According to r²SCAN ΔSCF on r²SCAN+rVV10 geometries, an F atom (in F2N; bonded to N; accepting an H bond from O) of reacted NF3 (split into F2N (on Ti) and F (on Ti)) on TiN(111) with a complete O monolayer at the would-be N positions and 1/3 ML of H bound to O (θ = 1.08 nm⁻²) (remark: its lab check passed, but had no case like this; an idealized termination; other products may be lower) has a binding energy of the F 1s photoemission line (zero at the Fermi level, calibrated using one measured line) of 686.47 eV.